First-principles data

formula & space group & functional & net spin moment [μB/atom] \\
\hline
Fe3CoB2 & Fmm2 & PBEsol & 0.99 \\